formula & case & method & remark & isotropic ¹⁷O hyperfine coupling [MHz] & principal ¹⁷O hyperfine value (smallest in size) [MHz] & principal ¹⁷O hyperfine value (middle in size) [MHz] & principal ¹⁷O hyperfine value (largest in size) [MHz] \\
\hline
low-density amorphous structure of InGaZnO$_4$ at 5.24 grams per cubic centimetre & O atom (neighbours Zn at 2.06 Å (which has 4 O), In at 2.16 Å (5 O), In at 2.21 Å (3 O), In at 2.22 Å (5 O); 3.08 Å from the defect) at an O vacancy holding one H (charge 0; as H on metal; the missing O was bonded to 2 In and 1 Ga; nearest metals Ga at 1.9 Å, In at 2.3 Å, In at 2.4 Å, In at 2.9 Å and Ga at 3.2 Å) & r²SCAN & not checked against measurements; a learned potential made the glass; this form is never the stable one in HSE06 & -126 & -112 & -113 & -154 \\